Simulation summary

| compound | space group | system | theory | remark | result |
|---|---|---|---|---|---|
| W3GeSi5 | Cm, No. 8 | - | PBE | doubtful | N(E) within ~0.2 eV of EF 0.095 states/eV per atom |
| ReMn5Pt2 | Amm2, No. 38 | -2.4% [001] uniaxial strain | revPBE | - | N(E) within ~0.2 eV of EF 0.554 states/eV per atom |
| VMoSe5 | I4mm | - | vdW-DF-C09 | - | N(E) within ~0.2 eV of EF 0.699 states/eV per atom |
| VZn2Al | P4/mmm, No. 123 | -2% biaxial strain parallel to (100) | PBEsol | - | N(E) within ~0.2 eV of EF 0.324 states/eV per atom; ⟨vF⟩ 4.500 10⁵ m/s; strain energy per atom 10.60 meV per atom; average of the two in-plane principal stresses (tension taken as positive) -5.893 GPa |
| Ir2NiSi6 | Immm, No. 71 | - | PBE | - | N(E) within ~0.2 eV of EF 0.250 states/eV per atom |
| HfZrSe2Te2 | P-3m1, No. 164 | +1.5% biaxial strain parallel to (0001) | r²SCAN+D3(BJ) | - | N(E) within ~0.2 eV of EF 0.204 states/eV per atom; strain energy per atom 3.756 meV per atom; average of the two in-plane principal stresses (tension taken as positive) 1.523 GPa |
| PbTl2GeTe2 | - | freestanding sheet | PBEsol | doubtful | N(E) within ~0.2 eV of EF 0.048 states/eV per atom |
| TiNbCN | R3m, No. 160 | +2.25% [1-100]/[0001] shear strain | LDA | - | N(E) within ~0.2 eV of EF 0.333 states/eV per atom; strain energy per atom 3.629 meV per atom; shear component of the stress tensor 5.159 GPa |
| La2NiAlO6 | P4/mmm | - | PBE | - | N(E) within ~0.2 eV of EF 0.104 states/eV per atom; spin polarization around the Fermi energy 1.07 % |
| titanium disulfide | P-3m1, No. 164 | +1.2% biaxial strain parallel to (0001) | LDA | doubtful | N(E) within ~0.2 eV of EF 0.197 states/eV per atom |
| WMo | P21/m, No. 11 | - | PBEsol | - | N(E) within ~0.2 eV of EF 0.516 states/eV per atom; ⟨vF⟩ 7.386 10⁵ m/s; direction-averaged Drude plasma frequency 8.081 eV; mean ρ0 × λ over crystal directions 6.904 10⁻¹⁶ Ω m² |
| Li2AuGe | F-43m, No. 216 | uniaxially strained by +1.6% along [001], zero transverse strain | rSCAN | - | N(E) within ~0.2 eV of EF 0.251 states/eV per atom; ⟨vF⟩ 9.938 10⁵ m/s |
| Ni2PCl | P3m1 | - | PBEsol | - | N(E) within ~0.2 eV of EF 0.926 states/eV per atom; ⟨vF⟩ 1.392 10⁵ m/s; spin polarization around the Fermi energy -44.33 %; largest on-site spin moment 0.405 μB |
| Pt3S2Se4 | P-3m1, No. 164 | - | LDA (VWN) | doubtful | N(E) within ~0.2 eV of EF 0.208 states/eV per atom |
| PtPd2NiSi4 | Pm, No. 6 | - | PW91 | - | N(E) within ~0.2 eV of EF 0.280 states/eV per atom |
| GaAlNAs | P3m1, No. 156 | - | r²SCAN+D4 | - | N(E) within ~0.2 eV of EF 0.122 states/eV per atom |
| Ag2PdSn | Pm, No. 6 | (100) biaxial strain, ε∥ = -1.5%, ε⊥ = 0 | LAK | - | N(E) within ~0.2 eV of EF 0.328 states/eV per atom |
| PbSnGeTe4 | - | sheet | PBEsol | - | N(E) within ~0.2 eV of EF 0.521 states/eV per atom |
| W2B | I4/mcm | -2% biaxial strain in the (001) plane | SCAN | - | N(E) within ~0.2 eV of EF 0.490 states/eV per atom |
| In2Ga2P3Bi | Cm, No. 8 | - | r2SCAN | doubtful | N(E) within ~0.2 eV of EF 0.047 states/eV per atom |
| Pt3NiGeSi3 | Pm, No. 6 | uniaxially strained by +2% along [100], zero transverse strain | RPBE | - | N(E) within ~0.2 eV of EF 0.280 states/eV per atom |
| Fe3CoNi3 | Imm2 | - | PBEsol | - | N(E) within ~0.2 eV of EF 1.026 states/eV per atom; spin polarization around the Fermi energy -59.77 %; largest on-site spin moment 2.526 μB |
| RuSi2 | Fm-3m, No. 225 | - | PBEsol | - | N(E) within ~0.2 eV of EF 0.774 states/eV per atom |
| TaWGe4 | Cmmm, No. 65 | - | PBEsol | - | N(E) within ~0.2 eV of EF 0.280 states/eV per atom |
| SrCd2Sb2 | P-3m1, No. 164 | - | PBEsol+D3(BJ) | - | N(E) within ~0.2 eV of EF 0.024 states/eV per atom |
| Mn6GaSn | P-6m2, No. 187 | nonmagnetic calculation | vdW-DF | - | N(E) within ~0.2 eV of EF 2.178 states/eV per atom |
| Ac2ZnSn | Fm-3m, No. 225 | (001) biaxial strain, ε∥ = +1%, ε⊥ = 0 | r2SCAN | - | N(E) within ~0.2 eV of EF 0.802 states/eV per atom; ⟨vF⟩ 4.005 10⁵ m/s; strain energy per atom 2.075 meV per atom; average of the two in-plane principal stresses (tension taken as positive) 0.962 GPa |
| TiCo2Cu | P3m1 | - | PBEsol | - | N(E) within ~0.2 eV of EF 0.955 states/eV per atom; ⟨vF⟩ 2.443 10⁵ m/s; spin polarization around the Fermi energy -31.05 %; largest on-site spin moment 1.581 μB |
| Ti3NbSi2C2 | Pmmm | at 16 GPa | SCAN | - | N(E) within ~0.2 eV of EF 0.360 states/eV per atom |
| Ni3Ga4 | C2/m, No. 12 | +1.5% [010]/[100] shear strain | PBEsol | - | N(E) within ~0.2 eV of EF 0.460 states/eV per atom; strain energy per atom 0.330 meV per atom; shear component of the stress tensor 0.499 GPa |
| Mg2Cu3Au | R-3m, No. 166 | - | PBE | - | N(E) within ~0.2 eV of EF 0.432 states/eV per atom |
| LiTaRu2 | Fm-3m, No. 225 | - | PBEsol | - | N(E) within ~0.2 eV of EF 0.820 states/eV per atom; ⟨vF⟩ 3.956 10⁵ m/s |